First-principles data

Formula, Symmetry, Method, Remark, Result, experiment
Sr2Fe(CN)2, Ibam, DFT-HSE06, -, calculated band gap 1.46 eV, -
MoNCl3, P-1, r²SCAN+rVV10 shifted to the HSE06 gap, -, refractive index at long wavelengths 2.25; electronic permittivity 5.05; refractive index at 589 nm 2.48; birefringence at long wavelengths 0.162; birefringence at 589 nm 0.264; onset of direct absorption at 1 per μm 2.72 eV, -
Ni17Y2, R-3m, DFT-r2SCAN, -, magnetisation 0.45 T; spin polarisation at Fermi level -71 %, Ni17Y2 (P63/mmc): saturation moment per atom 0.242 μB (magnetic measurement)
Rb6PF12, R-3, DFT-r2SCAN, -, nearest neighbours (P–F) 1.62 Å; nearest neighbours (Rb–F) 2.63 Å, -
YAg3Al2, Cmmm, DFT-r2SCAN, -, width of hyperbolic range 0.00 eV; mean interband ε2 from 800 to 2500 nm 23, -
Pd8Mg, I4/mmm, DFT-r2SCAN, "metallic, and in good metals electrons carry most of the heat", bulk over shear modulus 3.19; longitudinal sound speed 4.70 km/s; transverse sound speed 2.21 km/s; mean sound speed 2.49 km/s; Debye temperature 300 K; minimum lattice thermal conductivity 0.83 W/(m K), -
Na2MnZr2Se6, C2/m, r²SCAN+rVV10, -, electron mass (along b) 0.53 m_e; electron mass (at 17° from the normal to the bc plane) 0.87 m_e; electron mass (at 17° from c) 2.2 m_e, -
AuZrHf, P4/mmm, DFT-r2SCAN, -, colour CIELAB (L*) 78; colour CIELAB (a*) 2; colour CIELAB (b*) -1; colour CIELAB (C*) 3, -
VScTlCl6, P-31c, r²SCAN+U+rVV10, -, magnetic moment 0.00 μB per atom, -
Bi2Au4Sr3, C2/m, r²SCAN+rVV10, -, absorption of a small sphere in water (400 to 700 nm) 19 μm²/μm³; absorption of a small sphere in water (700 to 1350 nm) 6.2 μm²/μm³, -
ZnNi2GdCa, Imm2, DFT-r2SCAN, -, "electrons per atom (filled shells, Zn 3d) 10; band centre from the Fermi level (filled shells, Zn 3d) -7.30 eV", -
WO3, Cmcm, r²SCAN shifted to the HSE06 gap, -, refractive index at 589 nm (along a) 2.36; refractive index at 589 nm (along b) 2.22; refractive index at 589 nm (along c) 2.42, "WO3 (P21/c): refractive index 2.5 (single crystal, 298 K, mean of principal indices, modified Chaulnes method), refractive index 2.3"